Computed values

P6/mmm TaB2(0001) on P63/mmc GaSe(0001), fit 2 was studied in r2SCAN+rVV10 with HSE06 band edges (remark: this method failed a lab check: a barrier's change between two metals on one substrate), where its n-SBH equals 1.33 eV and its p-SBH equals 0.465 eV. a Mo0.25W0.75Te2/MoSe2 van der Waals heterostructure was studied in r2SCAN+rVV10, where its areal binding energy equals 17.4 meV/Å², its vdW gap width equals 3.69 Å and its interface dipole equals -0.0921 eV. Within r2SCAN+rVV10 with HSE06 band edges, an YRh2 (111) [Fd-3m] contact to SrAgP (0001) [P6_3/mmc], coincidence cell 2 (remark: this method failed a lab check: a barrier's change between two metals on one substrate) is found to have an n-SBH of 0.832 eV and a p-SBH of 0.111 eV. Within r2SCAN+rVV10, CsN3 (112) [I4/mcm] on TiO2 (100) [P4_2/mnm] is found to have an ideal work of separation (W_sep) of 0.653 J/m², a shortest nearest-neighbor distance across the interface of 2.23 Å and an interface dipole of -2.47 eV. a WSeTe/HfNI van der Waals heterostructure was studied in r2SCAN+rVV10 with HSE06 band edges (remark: this method failed a lab check: barrier for holes), where its band offset VBM(HfNI) − VBM(WSeTe) equals -0.566 eV. Bi (0001) on a β-YF3-type YF3 (111) substrate was studied in r2SCAN+rVV10 (remark: this method failed a lab check: a work of adhesion's change between two substrates), where its separation work equals 0.280 J/m², its effective work of adhesion min(W_sep, 2γ_metal) equals 0.282 J/m² and its θ_c equals 95.4 deg. a Lu contact on ZnSe (001) was studied in DFT (r2SCAN), where its interfacial energy equals -2.99 J/m². Within r2SCAN+rVV10, TbHg (110) [Pm-3m] on LiNbO2 (0001) [P6_3/mmc], coincidence cell 2 is found to have a shortest nearest-neighbor distance across the interface of 2.44 Å and an interface dipole of 3.10 eV. CaHBr (001) [P4/nmm]/Zn2SnO4 (001) [Imma] [spinel (100)] was studied in r2SCAN+rVV10 with HSE06 band edges, where its band offset VBM(CaHBr) − VBM(Zn2SnO4) equals -1.27 eV and its band offset CBM(CaHBr) − CBM(Zn2SnO4) equals 1.07 eV. ZrTe2 (0001) [P-3m1] on Cs2PbCl6 (110) [Fm-3m] was studied in r2SCAN+rVV10 (remark: this method failed a lab check: work of separation), where its ideal work of separation (W_sep) equals 0.168 J/m². Within DFT (r2SCAN), ZnBe3Te4 (space group I-42m) is found to have a theoretical E_gap of 2.38 eV. the amorphous SiO2–Nb3Pd interface was studied in r2SCAN with HSE06 band edges (remark: a learned potential made the glass; doubtful), where its p-SBH equals 4.94 eV.